Simulation summary

amorphous InGaZnO_x (In/Ga/Zn molar ratio 1/1/2), O atom (bonded to 1 In and 2 Zn at 1.82 to 2.05 Å), defect-free, quenched sample 4
functional: r²SCAN
remark: such values missed their lab check; a learned potential made the glass
nuclear quadrupole coupling constant C_Q of ¹⁷O: 5.09 MHz
EFG tensor asymmetry: 0.50

SiMe2(NMe2)2 adsorbed on Ru(0001), with a full layer of H in fcc hollows, coverage 0.99 per nm², reacted: SiC6H19N2 (with H from the surface, unbound)
functional: r2SCAN+rVV10
remark: not checked against measurements; other products may be lower
reactive adsorption energy from the gas (negative if exothermic): -0.84 eV

NH3(ad) → NH2(ad) + H(ad) on β-Mo2N(001) (Mo/N-terminated)
functional: rev-vdW-DF2
breaking N-H bond distance at the TS: 1.48 Å
absolute value of the transition-state imaginary frequency, frozen slab: 1375 cm⁻¹
net QTAIM charge on the adsorbate in the transition state: -0.42 e
change in forward activation energy on including zero-point energy: -0.25 eV

a-Ga-Zn-O (cation ratio Ga:Zn = 2:1), Ga atom (neighbours O at 1.89, 1.92, 1.94 and 2.03 Å; nearest metal Ga at 2.96 Å; 1.88 Å from the defect) with the most spin in its sphere at an O vacancy (charge +1; the missing O was bonded to 3 Ga; nearest metals Ga at 1.6 Å, Ga at 1.8 Å, Ga at 1.9 Å, Ga at 3.3 Å and Zn at 3.5 Å)
functional: LAK on r2SCAN geometries
remark: a learned potential made the glass; it may ionize in a larger cell; this form is never the stable one in HSE06
spin-up minus spin-down s-electron count in the atomic PAW sphere: 0.069 electrons
p-projected spin density integrated over the atomic PAW sphere: 0.060 electrons
on-site d spin population (PAW sphere): 0.015 electrons

gas-phase dissociative ionization e⁻ + InMe2(CH2Ph) → InMe2⁺ + CH2Ph + 2 e⁻
functional: r2SCAN-D4//ωB97X-D3(BJ)
remark: not checked against measurements
0 K thermochemical threshold energy: 7.86 eV

Te(NH2)⁻ formation by electron attachment to gas-phase TeCl(NH2) with loss of a neutral chlorine atom
functional: ωB97M-V//ωB97X-D3(BJ)
remark: not checked against measurements
0 K thermochemical threshold energy: 1.21 eV

rutile TiO2 (P4_2/mnm, no. 136), oxygen–titanium divacancy (V(O)–V(Ti)), charge -1, spin 1/2, about C1 symmetry, nucleus: O with 2 Ti at 1.98 to 2.01 Å, with the most spin
functional: r2SCAN on HSE06 geometries
remark: this charge is never the stable one; in a test radical the isotropic part was over 25% off the all-electron value
isotropic part of the ¹⁷O hyperfine tensor: -92.3 MHz
anisotropic part b of the ¹⁷O hyperfine interaction (A∥ = a_iso + 2b): -120 MHz

β-Si3N4, As-on-Si substitution (As(Si)), in its lowest form at each charge
functional: r²SCAN
remark: not checked against measurements
minimum principal component of the elastic dipole tensor, charge state +1, Fermi level at the valence band maximum (positive for expansion): 3.3 eV
median eigenvalue of Pij for q = +1 and EF = Ev (positive = lattice expansion): 4.1 eV
maximum principal elastic dipole, charge +1, EF − E_VBM = 0 (positive for expansion): 4.9 eV

P_Te in free-standing monolayer 2H-WTe2
functional: rev-vdW-DF2
ground-state charge for electron chemical potential at midgap: -1 e

amorphous InGaZnO_x (In/Ga/Zn molar ratio 4/1/1), O atom (bonded to 2 In, 1 Ga and 1 Zn; 3.92 Å from the defect) at interstitial H (charge +1; as a hydroxyl; nearest metals Zn at 2.4 Å, In at 2.5 Å, In at 2.6 Å, In at 2.7 Å and In at 2.7 Å)
functional: LAK on r2SCAN geometries
remark: such values missed their lab check; a learned potential made the glass
nuclear quadrupole coupling constant C_Q of ¹⁷O: 1.77 MHz

the gas-phase dissociative ionization e⁻ + TiCl(NH3) → Ti(NH3)⁺ + Cl + 2 e⁻
functional: ωB97M-V//ωB97X-D3(BJ)
remark: not checked against measurements; a ground state's spin is unsure
0 K thermochemical threshold energy: 10.01 eV

chlorine-terminated Si(001)-2×1 surface, reaction GeCl2(g) + Cl* → GeCl3* (insertion in a surface bond) at a surface Ge atom next to Si, 2.36 nm² cell
functional: transition-state theory on HSE06-D3(BJ)//r2SCAN+rVV10 with a CCSD(T) cluster correction
remark: not checked against measurements
log10 of the number of barrier crossings per second per free site from the gas at 1 Torr and 400 °C: -2.8
log10 of the number of barrier crossings per second per free site from the gas at 1 Torr and 600 °C: -1.9
log10 of the number of barrier crossings per second per free site from the gas at 1 Torr and 800 °C: -1.3
log10 of the number of barrier crossings per second per free site from the gas at 1 Torr and 1000 °C: -0.8
log10 of the rate constant (s⁻¹) for reaction from the adsorbed state at 400 °C: 5.5
log10 of the rate constant (s⁻¹) for reaction from the adsorbed state at 600 °C: 6.9